compound  symmetry  case  method  remark  result
HCOO(ads) → CO2(ads) + H(ads) on the Ru(10-11) surface  -  -  rev-vdW-DF2  not checked against measurements  ΔE_r (each adsorbed species calculated separately) -0.07 eV
freestanding (001)-oriented tetragonal HfO2 (P42/nmc) thin film with a thickness of 6 cation layers  -  Miller indices referred to a 3.6 × 3.6 × 5.2 Å cell, 2 HF adsorbed per 25 Å² surface cell on each side  r2SCAN+rVV10  not checked against measurements; it may have no barrier to the lower form; sensitive to the arrangement of H; only metastable  absolute vacuum-level difference between the two surfaces 0.02 eV; IE shift vs. bare film (from bulk E_v, avg. of both faces) -0.40 eV
α-quartz SiO2(0001) with 9.7 geminal silanols per nm²  -  etch step (*O)SiF3 + HF(g) + H2O(g) → *OH + H2O(g) + SiF4(g) (HF breaking the last Si-O back bond, with H2O as the proton's relay; once the site has reacted with 1 HF), 1.44 nm² cell  RPBE//r2SCAN+rVV10  r2SCAN+rVV10 missed its lab check on barriers; a higher saddle may lie on the way  E_a from an intermediate 1.52 eV; transition state energy with respect to the separated reactants 0.55 eV; reverse barrier from an intermediate 0.88 eV; overall activation barrier including product desorption (maximum energy increase from any state to a subsequent one) 1.89 eV
indium gallium zinc oxide  #160  beryllium substituting for indium, ordered model, q = -1, Be relaxed off-site, without phonon–carrier scattering, n_def = 1×10²⁰ cm⁻³, isotropic average  HSE06 (partly with r2SCAN force constants) + T-matrix and Boltzmann transport  the same calculation in r2SCAN missed its lab check on dopants that give free carriers; the real, disordered material conducts heat much less well  lattice thermal conductivity at 300 K with defect scattering from the mass difference only 23.5 W/mK
GaAs  F-43m  Sb on As's site at the coherent twin boundary on (111), a rotation twin, charge 0, relative to its site in the bulk  PBEsol on rescaled r2SCAN geometries (VASP)  not checked against measurements  site energy at 1.2 Å from the fault center toward the cation face (hexagonal stacking) -0.015 eV; relative defect energy ΔE at a cubic (k) site 2.1 Å from the fault mid-plane towards the anion-polar face -0.009 eV
gas-phase oxidative addition Ru(CH3)Cp(CO) + NH3 → RuH(CH3)(NH2)Cp(CO)  -  -  transition-state theory with Eckart tunneling on PBE0-D3(BJ)//ωB97X-D3(BJ)  the same calculation in ωB97M-V missed its lab check on rates; may be far slower at low pressure  log10 of the high-pressure-limit rate constant (cm³ molecule⁻¹ s⁻¹) at 100 °C -19.6; log10 of the high-pressure-limit rate constant (cm³ molecule⁻¹ s⁻¹) at 200 °C -18.4; log10 of the high-pressure-limit rate constant (cm³ molecule⁻¹ s⁻¹) at 300 °C -17.6; log10 of the high-pressure-limit rate constant (cm³ molecule⁻¹ s⁻¹) at 400 °C -17.0
gas-phase reaction AsH2(NH2) → AsH2 + NH2  -  -  PBE0-D3(BJ)  not checked against measurements  bond dissociation enthalpy at 298 K 263.3 kJ mol⁻¹; ΔS of reaction at T = 298 K and p = 1 bar 147 J/(mol K)
dimerized Si(100) (2×1) with a monolayer of Cl, one on each dimer atom  -  Cl atom (in CH3AlCl; bonded to Al) of reacted AlMe2Cl (split into CH3AlCl2 (with Cl from the slab, with no bond to the surface) and CH3 (on Si)), θ = 0.85 nm⁻²  r2SCAN+rVV10  other products may be lower  bonded Cl–Al distance 2.09 Å; height above the topmost non-hydrogen atom of the adsorbate-free surface 3.3 Å
RuAl(110) (clean surface)  -  N atom (bonded to 2 C and Zr; N-C 1.43 Å, N-Zr 2.08 Å) of intact adsorbed Zr(NMe2)4, θ = 1.00 nm⁻²  RPBE ΔSCF on r2SCAN+rVV10 geometries  its lab check passed, but had no case like this  Fermi-referenced N 1s XPS binding energy calibrated to a single measured peak 398.04 eV
3C-SiC:Te (F-43m, 1.56% of C sites, [Te] = 7.6×10²⁰ cm⁻³)  -  neutral dopants in a periodic supercell, undoped r2SCAN lattice parameters, without SOC  TASK on r2SCAN geometries  the same calculation in HSE06 missed its lab check  optical effective mass of the undoped host in the rigid-band approximation at the same electron concentration 0.348 m₀; unscreened plasma energy E_p for an equal density of conduction electrons in the frozen band structure of the undoped crystal 2.45 eV
amorphous silicon oxycarbide with 9% C and no H (modelled as Si42C10O64)  -  reaction Si-O + H2O → Si-OH + H-O of one molecule with one Si-O bond, at one 1.63 Å bond picked as typical, with the attacked Si bonded to 3 O and 1 C, and the leaving O to 2 Si at an angle of 139° to the bond, at the transition state  r2SCAN+rVV10  the glass is a bond-switching model; other bonds change too; the highest of 3 saddles  distance between the attacked Si and the leaving O 1.72 Å; Si–O_mol distance at the attacked Si 3.86 Å; r(O_mol···H_transferred) 2.11 Å; distance between the leaving O and the transferred H 1.00 Å
amorphous In-Ga-Zn-O (In:Ga:Zn = 1:3:6)  -  O atom (neighbours Ga at 1.78 Å (which has 3 O), Zn at 1.90 Å (4 O), Zn at 1.97 Å (5 O); 2.91 Å from the defect) at an O vacancy (charge +1; the missing O was bonded to 1 Ga and 3 Zn; nearest metals Ga at 1.8 Å, Zn at 1.9 Å, Zn at 2.1 Å, Zn at 2.6 Å and Zn at 3.3 Å)  HSE06 on r2SCAN geometries  a learned potential made the glass; this form is never the stable one in HSE06  s-like net spin within the atom's PAW radius 0.005 electrons; spin-up minus spin-down p occupancy of the atom's PAW sphere 0.077 electrons